First-principles data

tetragonal La₂RhIr₃P₄ in No. 115 was studied in r²SCAN, where its C66 equals 70.2 GPa.